Simulation summary

Crystal & Theory & Formation energy with respect to the atom in crystalline silicon [eV] & ΔE of the hop [eV] \\
\hline
Si hopping along Si⁰-Si³⁺-O at a Si(111)/SiO2 interface, model A (entry 10: Si-Si 2.34 Å, Si-O-Si 131°) & PET-MAD (a learned potential) & 3.79 & 0.155 \\